DFT results

compound & space group & case & functional & remark & interaction energy of the pair (negative for attraction) [eV] \\
\hline
Nb7ReRh8 & C2/m & far configuration & r2SCAN meta-GGA & doubtful & 0.305 \\